DFT results

formula	system	theory	remark	desorption energy [eV]
otherwise H-covered diamond(110)	reaction CH3* → CH3(g) (desorption of a radical) at a surface C atom, a neighbouring C bears H, 1.07 nm² cell	ωB97M-V//r²SCAN+rVV10	not checked against measurements	3.20